First-principles data

GGA-PBEsol predicts that a (110)-oriented RhFe4Ti5 surface (space group P4/mmm) (film thickness 6.2 Å) has a surface energy of 2.6 J/m2. GGA-PBEsol gives the (100) surface of BeAg2SnS4 (space group I-4) (14.1 Å film) a surface energy of 0.7 J/m2. rev-vdW-DF2 gives a (110)-oriented ZnMoNb2 surface (space group P4/mmm) (film thickness 9.2 Å) (remark: doubtful: it includes the strain energy of another functional's geometry) a surface energy of 2.4 J/m2. GGA-PBEsol gives the (11-20) surface of IrCo2Pt (space group R-3m) (5.3 Å film) a surface energy of 2.7 J/m2. r²SCAN gives the (0001) surface of CrIr3 (space group P63/mmc) (8.5 Å film) a surface energy of 2.6 J/m2. HSE predicts that the (100) surface of HfSnGe2O8 (space group Cmmm) (9.7 Å film) has a surface energy of 1.2 J/m2. r²SCAN predicts that the (11-20) surface of CdZn4Se4Te (space group R3m) (4.1 Å film) has a surface energy of 0.2 J/m2. GGA-PBEsol predicts that a (010)-oriented GaCo4Y4 surface (space group C2/m) (film thickness 6.0 Å) has a surface energy of 1.6 J/m2. SCAN+rVV10 predicts that the (101) surface of CsRh2As2 (space group I4/mmm) (7.7 Å film) (remark: doubtful: it includes the strain energy of another functional's geometry) has a surface energy of 1.0 J/m2. WC gives the (001) surface of NiTi (space group P21/m) (4.6 Å film) (remark: doubtful: it includes the strain energy of another functional's geometry) a surface energy of 1.9 J/m2. r2SCAN+rVV10 predicts that a (010)-oriented ReMn3O6 surface (space group P21/c) (film thickness 5.2 Å) (remark: not the ground state; doubtful: it includes the strain energy of another functional's geometry) has a surface energy of 1.0 J/m2. LDA predicts that a (010)-oriented Pd5Se surface (space group C2/m) (film thickness 8.7 Å) (remark: doubtful: it includes the strain energy of another functional's geometry) has a surface energy of 1.5 J/m2. r2SCAN+SOC gives a (110)-oriented PdW4Ta5 surface (space group P4/mmm) (film thickness 9.1 Å) (remark: doubtful: it includes the strain energy of another functional's geometry) a surface energy of 2.9 J/m2. PET-OMat-S (machine-learned potential) gives a (11-20)-oriented ZnRu4V3 surface (space group R-3m) (film thickness 8.4 Å) a surface energy of 2.4 J/m2. PET-OMat-S (machine-learned potential) predicts that a (100)-oriented VTaSi surface (space group P4/nmm) (film thickness 12.3 Å) has a surface energy of 2.7 J/m2. r2SCAN+D3(BJ) predicts that a (001)-oriented AgCsS3 surface (space group C2/c) (film thickness 10.3 Å) has a surface energy of 0.3 J/m2. PET-OMat-S (machine-learned potential) gives a (11-20)-oriented NiPdLa2Sb2 surface (space group P-6m2) (film thickness 9.0 Å) a surface energy of 0.9 J/m2. PET-OMat-S (machine-learned potential) gives a (100)-oriented Sr4Sb2N surface (space group I4/mmm) (film thickness 7.5 Å) a surface energy of 0.6 J/m2. r2SCAN+SOC gives a (010)-oriented Nb2Ta2HfC5 surface (space group C2/m) (film thickness 9.0 Å) (remark: doubtful: it includes the strain energy of another functional's geometry) a surface energy of 1.6 J/m2. GGA-PBEsol gives a (311)-oriented L12 Ir3Ti surface (film thickness 5.8 Å) a surface energy of 3.5 J/m2. HISS predicts that a (010)-oriented MnInF3 surface (space group Ama2) (film thickness 13.5 Å) (remark: not the ground state; doubtful: it includes the strain energy of another functional's geometry) has a surface energy of 0.2 J/m2. HSE predicts that the (010) surface of In3AsS2 (space group Immm) (11.1 Å film) (remark: doubtful: it includes the strain energy of another functional's geometry) has a surface energy of 0.2 J/m2. GGA-PBEsol predicts that the (010) surface of Ca2Mg3Au2Ga (space group Cm) (10.9 Å film) has a surface energy of 1.0 J/m2. PBEsol+D3(BJ) predicts that a (110)-oriented ZnHgO2 surface (space group I-42d) (film thickness 3.5 Å) has a surface energy of 1.0 J/m2.